Simulation summary

AlNbO₄ (aluminum niobate) in I-4m2, biaxially strained by +2% in the (001) plane; SCAN; energy relative to the unstrained structure 9.511 meV per atom; average in-plane stress (tensile positive) 6.783 GPa
AgLi₂PS₄ in I-42m; PBEsol; theoretical energy gap 1.96 eV
ordered Rb₀.₅K₀.₅Br in Fm-3m; LDA; theoretical min. direct gap 4.302 eV
Cs₂TlInCl₄ in P2/m; PBEsol; bulk modulus 19 GPa
Au₃Zn in Cmmm, using the Au₃Ag cell parameters; HSE06; electronic DOS in a window of about ±0.2 eV centered on the Fermi energy 0.208 states/eV per atom
Mn₂CdGe in I4mm; PBEsol; min. optical phonon freq. at Γ (imag. as negative) 74.12 cm^-1
Sr3Ga3Ge2SbO14 in P321; PBEsol; theoretical min. direct gap 3.266 eV
Pd2Cd5Cu in Cmmm, on the lattice of Pd2Cd5Au; r2SCAN; average nearest-neighbor distance ⟨d_NN⟩ 2.894 Å; average distance from the Cu site to its 12 nearest neighbors 2.932 Å
CuHg₂GaSe₄ in I-42m; LDA; formation energy from the elements -0.33 eV/atom
Cd₃HgTl₄Cl₄ in I-42m; r2SCAN; electronic DOS in a window of about ±0.4 eV centered on the Fermi energy 0.097 states/eV per atom
In2GaAlP4 in Pm, -1% uniaxial strain along [010]; HSE06; min. optical phonon freq. at Γ (imag. as negative) 58.21 cm^-1
Nb₆RhAu in Pm-3; HSE12; electronic DOS in a window of about ±0.4 eV centered on the Fermi energy 0.628 states/eV per atom
RuCoNiAl₃ in P4mm, biaxially strained by +2% in the (110) plane; WC; electronic DOS in a window of about ±0.2 eV centered on the Fermi energy 0.405 states/eV per atom
ordered Sr₀.₅Ca₀.₅Sb₂ in P-1; r2SCAN; volume per atom 31.1 A^3/atom
Y₂Pt₃PdSi₂ in P3m1, using the Y₂Pt₃PdGa₂ cell parameters; PBEsol; electronic DOS in a window of about ±0.2 eV centered on the Fermi energy 0.450 states/eV per atom
AlTaSe₄ in P2/c; r2SCAN (remark: without LO-TO splitting); highest Γ-point phonon frequency 355 cm^-1
BiSbNb₂O₈ in Cm; SevenNet-0 (machine-learned potential); largest normal-mode wavenumber at the simulation cell's Brillouin-zone center 836.8 cm^-1
Ge₂SSe₂Te in P3m1, using the Zr₂SSe₂Te cell parameters; r2SCAN+rVV10 (remark: without LO-TO splitting); highest Γ-point phonon frequency 305 cm^-1
Cs3AuBr2 in I4/mmm; rev-vdW-DF2; hole effective mass (harmonic mean over directions) 0.902 mₑ; Voigt–Reuss–Hill shear modulus 5.53 GPa; E_VRH 14.26 GPa; elastic tensor component C11 18.51 GPa; elastic tensor component C12 13.45 GPa
ordered ScAl₀.₅In₀.₅ in Fm-3m; BEEF-vdW; bulk modulus 69 GPa
WPtAg in P4/nmm; optB88-vdW; formation energy from the elements -0.12 eV/atom
Sc₂HfP₂ in Immm; MACE-MPA-0 (machine-learned potential); Voigt–Reuss–Hill shear modulus 41.78 GPa; E_VRH 106.7 GPa; Poisson's ratio ν_H in the Hill approximation 0.277; longitudinal wave speed c_L in a polycrystal 4.982 km/s; S-wave velocity of the polycrystalline material 2.766 km/s; Debye temperature from elastic constants 337.4 K
ordered W₀.₇₅Mo₀.₂₅ in P4/nmm; PBEsol (remark: doubtful); electronic DOS in a window of about ±0.2 eV centered on the Fermi energy 0.467 states/eV per atom
Ge₄SF₆ in R3; SevenNet-l3i5+D3(BJ) (machine-learned potential); formation energy from the elements -1.78 eV/atom